Computed values

a mean-field microkinetic model on rev-vdW-DF2 (worse than guessing on published processes) run on thermal atomic layer deposition of TiSi2 on the Si-terminated (021) surface of C49-phase TiSi2 (lattice parameters a < c < b) using Ti(CH3)Cl3 followed by SiH2Cl2, doses: 10 Pa for 2 s then 100 Pa for 10 s, with 5 s purges (remark: this model missed its lab check; the model has no sink for the precursor's carbon, so any that stays limits growth; some by-products' volatility is assumed; saturation is unsure, as dense layers rebuild the surface; no growth of TiSi2, with solid C favoured; that may be false, as this functional puts deposition too far uphill; not yet steady) finished: net Si growth per cycle (400 °C) = 0.00 atoms/nm², net Ti growth per cycle (400 °C) = 0.00 atoms/nm²